Calculated properties

Sc6Rh5Ge [Immm] by DFT-PBEsol => near-Fermi-level density of states (DOS, window half-width ≈ 0.4 eV) 0.492 states/eV per atom, modulus of rigidity (Hill average) 51.03 GPa, VRH Young's modulus 136.6 GPa, Poisson's ratio (Voigt–Reuss–Hill average) 0.338, longitudinal sound velocity v_l (polycrystalline) 5.399 km/s, v_t (polycrystal) 2.668 km/s
orthorhombic beryllium mercury sulfide (BeHgS2) [Pmn21], (010)-oriented surface, 15.3 Å thick film by DFT (LDA) => calculated band-gap energy 1.14 eV
trigonal barium ruthenium nickel oxide (Ba3Ru2NiO9) [P-3m1], Co_Ru, site fraction 1/4 by DFT-HSE06 (remark: not the ground state) => calculated maximum gap around the Fermi energy 0.662 eV, calculated ε(lowest unoccupied) − ε(highest occupied) 0.048 eV, net spin magnetization integrated over the cell 15 μ_B, maximum spin magnetic moment on a single atom 2.881 μ_B
tetragonal intermetallic Ti3Ru2Pt [P4/mmm], (101)-oriented surface, 5.9 Å thick film by r²SCAN+rVV10+SOC => near-Fermi-level density of states (DOS, window half-width ≈ 0.2 eV) 0.736 states/eV per atom
cubic magnesium gallium nitride (Mg6Ga2N) [Fm-3m], (111)-oriented surface, 5.0 Å thick film by r²SCAN+D3(BJ)+SOC (remark: doubtful) => E_vac − E_F 3.99 eV
trigonal ordered Ga0.5Al0.5P0.75As0.25 [P3m1], (11-20)-oriented surface, 9.7 Å thick film by DFT (LDA) (remark: doubtful: it includes the strain energy of another functional's geometry) => γ_surf 0.87 J/m^2
triclinic hafnium zinc silicide (Hf2ZnSi) [P-1], Pb_Si, site fraction 1/8 by DFT-r2SCAN => a-axis length 3.750 Å, cell parameter along the b axis 5.361 Å, c 7.640 Å, mean distance between the dopant and its 9 nearest neighbours 2.868 Å, change in average atomic volume 2.285 %
trigonal intermetallic SrLaIr2Ga2 [P-3m1] by r²SCAN+rVV10+SOC => near-Fermi-level density of states (DOS, window half-width ≈ 0.2 eV) 0.626 states/eV per atom
cubic intermetallic PdCuAl2 [Fm-3m] by DFT-HSE06 (remark: doubtful: it includes the strain energy of another functional's geometry) => ΔE_f -0.65 eV per atom
monoclinic Sc2CoSiGe [C2/m] by r²SCAN+rVV10 => volume per atom 16.2 Å^3/atom
enargite-type Cu3PS4, I_S (site 2 of 3), x_I = 3.12% by DFT-r2SCAN => net spin magnetization integrated over the cell 1 μ_B, maximum spin magnetic moment on a single atom 0.210 μ_B
rhombohedral Ga5N2P2Sb [R3m], (11-20)-oriented surface, 3.6 Å thick film by DFT-r2SCAN => γ_surf 0.22 J/m^2